DFT (PBEsol) predicts that BaInBO<sub>3</sub>F<sub>2</sub> (P6<sub>3</sub>/m) has a static dielectric constant of 15.6.
DFT (r2SCAN) gives K<sub>2</sub>NaLiZn<sub>2</sub>Te<sub>4</sub> (C222) (remark: without LO-TO splitting) a highest zone-center phonon of 341 cm-1.
DFT (LDA) predicts that Sn<sub>2</sub>PtS<sub>3</sub>Se<sub>3</sub> (P3m1) (-1.2% uniaxial strain along [0001]) (remark: doubtful: it relaxed to a cell whose proportions differ from the given one's by over 8%) has a volume of 21.2 Å³/atom.
hybrid DFT (HSE06) gives tin disulfide (Pnnm) (on the lattice of PbS2) a theoretical band gap of 0.80 eV. In experiments on SnS2 (P-3m1), the band gap is 2.1 eV (n-type).